r²SCAN predicts that the (331) face of Mn<sub>2</sub>VTa [#225] (spin-restricted) has an E<sub>vac</sub> − E<sub>F</sub> of 4.20 eV.
r²SCAN predicts that Ti3Sn11O7 [P1] has a bulk elastic modulus of 53 GPa.
r²SCAN gives InRh<sub>2</sub>Sc [#225] a bulk elastic modulus of 166 GPa.
r²SCAN predicts that GaYLuSbO<sub>7</sub> [#74] has an E<sub>form</sub> of -2.80 eV/atom.
r2SCAN+rVV10 predicts that the (130) surface of Ca4YAsS4 [Immm] has a surface energy of 0.82 J/m^2.
HSE gives WAg<sub>2</sub>O<sub>4</sub> [#58] an E<sub>form</sub> of -1.26 eV/atom. When WAg2O4 (phase not stated) is measured, the formation enthalpy is -221.2 kcal/mol (298 K).
strained cells' stresses (r2SCAN+U) gives TlCuO [I-4m2] (temperature: 600, bands: hse06, carriers: electrons, doping: 19) a longitudinal elastic stiffness given to AMSET of 45 GPa.
r²SCAN predicts that PtCo<sub>2</sub> [#63] has a largest site-resolved magnetic moment of 2.07 μ_B, a saturation magnetization of 1.31 T, an abs((N_↑ − N_↓)/(N_↑ + N_↓)) at E<sub>F</sub> of 49 % and a magnetic energy difference ΔE = E<sub>other</sub> − E<sub>FM</sub> (lowest-energy other order) of 141 meV per magnetic atom.
r2SCAN+rVV10 predicts that the (02-21) surface of PtGe2S2 [R-3] has an E<sub>vac</sub> − E<sub>F</sub> of 5.06 eV.
r²SCAN gives TaTiO<sub>4</sub> [#35] a mean atomic volume of 11.3 Å^3/atom.
r²SCAN predicts that Mg3TaN3F [Pm-3m] has a lowest principal plasma energy of 4.88 eV, a ratio of the second-largest to the largest principal plasma energy of 1, a flat-surface absorptance averaged over the solar spectrum of 42 %, a T<sub>vis</sub> (daylight, 10 nm thick film) of 91 %, a Q<sub>LSP</sub> (−ε′/ε″) at 633 nm of 0.79 and a R(633 nm) of 41 %.
r²SCAN gives the (210) face of AlGaSiO<sub>4</sub> [#33] a surface energy of 0.69 J/m^2.
r²SCAN predicts that NbTi<sub>3</sub>B<sub>3</sub>O<sub>13</sub> [#146] has a static dielectric constant of 16.8.
r2SCAN+rVV10 gives In<sub>4</sub>Te<sub>2</sub>S [#58] a total magnetic moment per atom of 0.00 μB per atom.
r²SCAN gives Hf<sub>5</sub>ON<sub>4</sub> [#87] a ρ of 13.78 g/cc, an energy relative to competing phases of 161 meV atom⁻¹, a cohesive energy (E<sub>coh</sub>) of 7.34 eV/atom and a DOS at E<sub>F</sub> of 0.28 per eV per atom.
r²SCAN predicts that the (110) face of BeCl<sub>2</sub> [#205] has a surface energy of 0.23 J/m^2.
GGA-PBEsol predicts that Pd<sub>4</sub>H<sub>3</sub> [#65] has a ρ of 10.90 g/cc, an energy relative to competing phases of 2 meV atom⁻¹ and a DOS at E<sub>F</sub> of 0.27 per eV per atom.
r²SCAN predicts that AlRb<sub>5</sub>O<sub>4</sub> [#62] (temperature: 300) has a phonon thermal conductivity κ<sub>ph</sub> in the direction where it is highest, from the Boltzmann equation with r2SCAN at 300 K of 0.82 W/(m·K), a r2SCAN-BTE orientationally averaged lattice thermal conductivity at 300 K in the isotopically pure limit of 0.77 W/(m·K), a fractional four-phonon contribution to the inverse lifetime of heat-carrying phonons at 300 K from Boltzmann transport theory at the r2SCAN level of 12.1 %, a thermal-conductivity-weighted median phonon mean free path at 300 K from r2SCAN BTE calculations of 11.7 nm, a κ<sub>L</sub> along a at 300 K (BTE, r2SCAN) of 0.82 W/(m·K) and a b-axis lattice thermal conductivity at 300 K from the Boltzmann transport equation with r2SCAN of 0.82 W/(m·K).
r²SCAN predicts that Sc<sub>2</sub>Te [#62] has a total magnetic moment per atom of 0.00 μB per atom.
r2SCAN+rVV10 gives Cs2CdSiSe4 [C2/c] (temperature: 300) a lattice contribution to the c-axis thermal conductivity at 300 K from Boltzmann transport theory at the r2SCAN level of 0.26 W/(m·K).
Meep, on r2SCAN+rVV10 with the gap of HSE06 predicts that Na3Se4 [Pm] has a 193 nm extinction ratio as a wire-grid polarizer of 41.6 dB and a wire-grid polarizer transmittance at 193 nm of 28 %.
r²SCAN gives the (311) face of AlCsSi<sub>16</sub> [#227] a surface energy of 1.09 J/m^2.
Boltzmann equation in r2SCAN+U gives Mn<sub>9</sub>Nd<sub>7</sub>O<sub>28</sub> [#6] (temperature: 300) (remark: without scattering by spins) an isotropically averaged lattice contribution to the thermal conductivity at 300 K (DFT+U, r2SCAN functional) of 2.25 W/(m·K), a smallest principal value of the lattice thermal conductivity tensor at 300 K from the Boltzmann transport equation with r²SCAN+U of 1.99 W/(m·K) and a ratio of maximum to minimum directional lattice thermal conductivity at 300 K from the Boltzmann transport equation with r2SCAN+U of 1.34.
r²SCAN predicts that HgPb<sub>2</sub>Se<sub>3</sub> [#160] (carriers: holes, per-atom: 0.05) has a SC transition temperature (r2SCAN, hole-doped, 0.05 h⁺/atom) of 0.5 K, a T<sub>c</sub> (anisotropic, r2SCAN, 0.05 holes/atom) of 0.6 K, a λ (r2SCAN, 0.05 holes/atom) of 0.46 and a r2SCAN ω<sub>ln</sub> for hole doping of 0.05 per atom of 6.5 meV.